Calculated properties

freestanding Hf0.5Zr0.5O2 membrane with (100) faces and 8 cation layers, derived from the tetragonal P42/nmc polymorph, clean film at a biaxial strain of -1.5%, Hf planes alternating with Zr planes, indexed to a 3.6 × 3.6 × 5.2 Å bulk cell / PBEsol on r2SCAN+rVV10 geometries (remark: not checked against measurements) / energy of the equally strained crystal that it was cut from relative to the bulk monoclinic (P21/c) phase without strain 116.8 meV per cation
a free-standing (111) film of 5 cation layers cut from cubic (Fm-3m) ZrO2, at -1.5% biaxial strain, bare, held to its symmetry / r2SCAN+rVV10 (remark: not checked against measurements) / energy of the equally strained crystal that it was cut from relative to the bulk monoclinic (P21/c) phase without strain 153.0 meV per cation
a free-standing (001) film of 6 cation layers cut from tetragonal (P42/nmc) HfO2, indexed on a 3.6 × 3.6 × 5.2 Å cell, at +1.5% biaxial strain, bare / r2SCAN+rVV10 (remark: not checked against measurements) / energy of the equally strained crystal that it was cut from relative to the bulk monoclinic (P21/c) phase without strain 156.7 meV per cation